Calculated properties

- α-cristobalite SiO2(101) surface with 4.9 OCH3 groups per nm², reaction Mo(CO)6 → Mo(CO)5* + CO, 1.63 nm² periodic slab, gas held at 10 Pa: transition-state theory on optB88-vdW//r2SCAN+rVV10 (remark: r2SCAN+rVV10 missed its lab check on sticking probabilities; a lower, reacted state exists) log10 of the net rate per site in s⁻¹, ignoring competing reactions (150 °C) -9.4, log10 of the net rate per site in s⁻¹, ignoring competing reactions (250 °C) -7.6, log10 of the net rate per site in s⁻¹, ignoring competing reactions (350 °C) -6.4, log10 of the net rate per site in s⁻¹, ignoring competing reactions (450 °C) -5.6
- clean TiN(100), reaction Ru(cymene)(chd) → Ru(cymene)* + chd* (Ru(cymene)(chd) = (1,3-cyclohexadiene)(p-cymene)ruthenium) at a full inhibitor layer of acetylacetone (enol) (bound by Hacac → C5H7O2* + ½ H2; 3.4 per nm²), less one molecule per cell,, 1.78 nm² periodic slab, gas held at 10 Pa: transition-state theory on r2SCAN+rVV10 (remark: not checked against measurements; from a constrained structure, not a true saddle; its electronic state is in doubt; the final products' energy is unknown; with estimated vibrations) log10 of the net rate per site in s⁻¹, ignoring competing reactions (150 °C) -53.2, log10 of the net rate per site in s⁻¹, ignoring competing reactions (250 °C) -43.6, log10 of the net rate per site in s⁻¹, ignoring competing reactions (350 °C) -36.9
- amorphous HfO2 with 6.7 OH per nm², reaction Hf(NO3)4 → Hf(NO3)3* + NO3* at a full inhibitor layer of acetic acid (bound by AcOH + OH* → C2H3O2* + H2O; 6.7 per nm²), 1.19 nm² cell, gas at 10 Pa: transition-state theory on r2SCAN+rVV10 (remark: not checked against measurements; a higher saddle may lie on the way; a surface atom is drawn up, over an unknown barrier; no saddle was found; one patch of a glass that a learned potential made; the product can fall back, so it assumes a further step that takes 1 s; the products lie above the transition state; with estimated vibrations) log10 of the net rate per site in s⁻¹, ignoring competing reactions (150 °C) -26.5, log10 of the net rate per site in s⁻¹, ignoring competing reactions (250 °C) -21.7, log10 of the net rate per site in s⁻¹, ignoring competing reactions (350 °C) -20.6
- bare Cu(111) slab, reaction Ru(PhEt)(Et-chd) → Ru(Et-chd)* + PhEt* (Ru(PhEt)(Et-chd) = (1-ethyl-1,4-cyclohexadiene)(ethylbenzene)ruthenium) at a full inhibitor layer of acetylacetone (enol) (bound by Hacac → C5H7O2* + ½ H2; 2.7 per nm²), less one molecule per cell,, 1.48 nm² periodic slab, gas held at 10 Pa: transition-state theory on rev-vdW-DF2//r2SCAN+rVV10 (remark: not checked against measurements; a by-product's leaving isn't counted; from a constrained structure, not a true saddle; the inhibitors move aside, over an unknown barrier; the product can fall back, so it assumes a further step that takes 1 s; with estimated vibrations) log10 of the net rate per site in s⁻¹, ignoring competing reactions (150 °C) -5.3, log10 of the net rate per site in s⁻¹, ignoring competing reactions (250 °C) -6.7, log10 of the net rate per site in s⁻¹, ignoring competing reactions (350 °C) -7.6
- bare Ru(0001) slab, reaction Hf(MeCp)2Me2 → C14H19Hf* + H* (by C-H scission; Hf(MeCp)2Me2 = dimethylbis(methylcyclopentadienyl)hafnium) at a full inhibitor layer of butanethiol (bound by BuSH → C4H9S* + ½ H2; 5.7 per nm²), 1.57 nm² periodic slab, gas held at 10 Pa: transition-state theory on r2SCAN+rVV10 (remark: not checked against measurements; from a constrained structure, not a true saddle; the final products' energy is unknown; with estimated vibrations) log10 of the net rate per site in s⁻¹, ignoring competing reactions (150 °C) -62.6, log10 of the net rate per site in s⁻¹, ignoring competing reactions (250 °C) -51.3, log10 of the net rate per site in s⁻¹, ignoring competing reactions (350 °C) -43.6
- bare W(110), reaction HfCl4 → HfCl3* + Cl* at a full inhibitor layer of butylsilane (bound by SiH3(nBu) → SiC4H11* + ½ H2; 4.7 per nm²), 1.48 nm² cell, gas at 10 Pa: transition-state theory on rev-vdW-DF2//r2SCAN+rVV10 (remark: not checked against measurements; from a constrained structure, not a true saddle; other bonds change too; the product can fall back, so it assumes a further step that takes 1 s; the top may be a constrained point on the way into the layer; with estimated vibrations) log10 of the net rate per site in s⁻¹, ignoring competing reactions (150 °C) -19.7, log10 of the net rate per site in s⁻¹, ignoring competing reactions (250 °C) -18.6, log10 of the net rate per site in s⁻¹, ignoring competing reactions (350 °C) -17.9